[DFT (r2SCAN)] Ag12AlSn3 (P4/mmm): avg. Bader vol. (Ag) = 18.2 Å3, avg. Bader vol. (Al) = 12.3 Å3, avg. Bader vol. (Sn) = 20.6 Å3
[r2SCAN+rVV10] tetragonal FrLiCdSe2 (I-4m2): avg. Bader vol. (Fr) = 41.1 Å3, avg. Bader vol. (Li) = 3.8 Å3, avg. Bader vol. (Cd) = 21.4 Å3, avg. Bader vol. (Se) = 38.4 Å3
[DFT (r2SCAN)] orthorhombic Hf3RhN (Cmcm): avg. Bader vol. (Hf) = 14.6 Å3, avg. Bader vol. (Rh) = 25.3 Å3, avg. Bader vol. (N) = 12.1 Å3
[DFT (r2SCAN)] orthorhombic UBN (Cmcm): avg. Bader vol. (U) = 17.1 Å3, avg. Bader vol. (B) = 7.3 Å3, avg. Bader vol. (N) = 11.3 Å3
[DFT (r2SCAN)] monoclinic NiIrGe2 (P21/m): avg. Bader vol. (Ni) = 12.1 Å3, avg. Bader vol. (Ir) = 18.5 Å3, avg. Bader vol. (Ge) = 14.0 Å3
[DFT (r2SCAN)] monoclinic Rb4ThMo4O16 (C2/c): avg. Bader vol. (Rb) = 26.5 Å3, avg. Bader vol. (Th) = 17.2 Å3, avg. Bader vol. (Mo) = 11.0 Å3, avg. Bader vol. (O) = 17.5 Å3
[DFT (r2SCAN)] L12 Pd3Pt (Pm-3m): avg. Bader vol. (Pd) = 14.4 Å3, avg. Bader vol. (Pt) = 16.9 Å3
[DFT (r2SCAN)] cubic ScMgPdGa (F-43m): avg. Bader vol. (Sc) = 11.3 Å3, avg. Bader vol. (Mg) = 5.9 Å3, avg. Bader vol. (Pd) = 27.4 Å3, avg. Bader vol. (Ga) = 25.1 Å3
[DFT (r2SCAN)] orthorhombic HoRuB2 (Pnma): avg. Bader vol. (Ho) = 13.9 Å3, avg. Bader vol. (Ru) = 16.7 Å3, avg. Bader vol. (B) = 9.2 Å3
[DFT (r2SCAN)] rock salt LuN: avg. Bader vol. (Lu) = 12.1 Å3, avg. Bader vol. (N) = 14.5 Å3
[DFT (r2SCAN)] monoclinic FrCo5Se8 (C2/m): avg. Bader vol. (Fr) = 34.6 Å3, avg. Bader vol. (Co) = 10.4 Å3, avg. Bader vol. (Se) = 23.4 Å3
[DFT (r2SCAN)] monoclinic BiGaO3 (P21/c): avg. Bader vol. (Bi) = 20.3 Å3, avg. Bader vol. (Ga) = 8.1 Å3, avg. Bader vol. (O) = 14.3 Å3
[DFT (r2SCAN)] tetragonal Ca5Sn3O (I4/mcm): avg. Bader vol. (Ca) = 15.8 Å3, avg. Bader vol. (Sn) = 52.2 Å3, avg. Bader vol. (O) = 17.7 Å3
[DFT (r2SCAN)] rhombohedral Ru2Pt3 (R-3m): avg. Bader vol. (Ru) = 13.4 Å3, avg. Bader vol. (Pt) = 15.4 Å3
[DFT (r2SCAN)] CaAg2F5 (Pbcn): avg. Bader vol. (Ag) = 18.0 Å3, avg. Bader vol. (Ca) = 11.5 Å3, avg. Bader vol. (F) = 14.9 Å3
[r2SCAN+rVV10] orthorhombic I2BrCl (Cmc21): avg. Bader vol. (I) = 39.4 Å3, avg. Bader vol. (Br) = 36.1 Å3, avg. Bader vol. (Cl) = 33.0 Å3
[r2SCAN+rVV10] YSb4Te7 (P-3m1): avg. Bader vol. (Y) = 16.8 Å3, avg. Bader vol. (Sb) = 27.0 Å3, avg. Bader vol. (Te) = 38.5 Å3
[r2SCAN+rVV10] orthorhombic Ba3In2P4 (Pnnm): avg. Bader vol. (Ba) = 28.4 Å3, avg. Bader vol. (In) = 22.3 Å3, avg. Bader vol. (P) = 35.5 Å3
[DFT (r2SCAN)] triclinic Co2RhSe4 (P-1): avg. Bader vol. (Co) = 11.4 Å3, avg. Bader vol. (Rh) = 15.4 Å3, avg. Bader vol. (Se) = 21.1 Å3
[DFT (r2SCAN)] Sc6Ag5 (Immm): avg. Bader vol. (Sc) = 13.4 Å3, avg. Bader vol. (Ag) = 30.2 Å3
[DFT (r2SCAN)] monoclinic Fe3Ni6Ga (P21/m): avg. Bader vol. (Fe) = 10.6 Å3, avg. Bader vol. (Ni) = 11.5 Å3, avg. Bader vol. (Ga) = 11.5 Å3
[DFT (r2SCAN)] orthorhombic Ca2CoIrN2 (Pmmm): avg. Bader vol. (Ca) = 12.6 Å3, avg. Bader vol. (Co) = 18.0 Å3, avg. Bader vol. (Ir) = 24.9 Å3, avg. Bader vol. (N) = 13.2 Å3
[DFT (r2SCAN)] eulytite (Bi4Si3O12): avg. Bader vol. (Bi) = 19.5 Å3, avg. Bader vol. (Si) = 2.8 Å3, avg. Bader vol. (O) = 15.6 Å3
[DFT (r2SCAN)] L12 ScAl3 (Pm-3m): avg. Bader vol. (Sc) = 11.5 Å3, avg. Bader vol. (Al) = 18.9 Å3
[DFT (r2SCAN)] monoclinic NaBe2InF8 (C2/m): avg. Bader vol. (Na) = 9.1 Å3, avg. Bader vol. (Be) = 1.3 Å3, avg. Bader vol. (In) = 11.0 Å3, avg. Bader vol. (F) = 16.0 Å3
[r2SCAN+rVV10] monoclinic Tl2Sn2S5 (C2/c): avg. Bader vol. (Tl) = 29.4 Å3, avg. Bader vol. (Sn) = 16.4 Å3, avg. Bader vol. (S) = 28.4 Å3
[r2SCAN+rVV10] tetragonal SrCdCl4 (I41/a): avg. Bader vol. (Sr) = 18.3 Å3, avg. Bader vol. (Cd) = 17.7 Å3, avg. Bader vol. (Cl) = 30.8 Å3
[DFT (r2SCAN)] ZrFe4Rh (F-43m): avg. Bader vol. (Zr) = 13.1 Å3, avg. Bader vol. (Fe) = 12.6 Å3, avg. Bader vol. (Rh) = 18.9 Å3
[DFT (r2SCAN)] tetragonal La4Mn3RuSi4 (P-4m2): avg. Bader vol. (La) = 26.1 Å3, avg. Bader vol. (Mn) = 13.7 Å3, avg. Bader vol. (Ru) = 19.6 Å3, avg. Bader vol. (Si) = 24.0 Å3
[DFT (r2SCAN)] rhombohedral Sc3IrZn8 (R3m): avg. Bader vol. (Sc) = 11.6 Å3, avg. Bader vol. (Ir) = 24.2 Å3, avg. Bader vol. (Zn) = 15.8 Å3
[DFT (r2SCAN)] hexagonal YPd2In (P63/mmc): avg. Bader vol. (Y) = 15.4 Å3, avg. Bader vol. (Pd) = 22.3 Å3, avg. Bader vol. (In) = 20.6 Å3
[DFT (r2SCAN)] orthorhombic NbAl2 (Cmcm): avg. Bader vol. (Nb) = 19.7 Å3, avg. Bader vol. (Al) = 14.6 Å3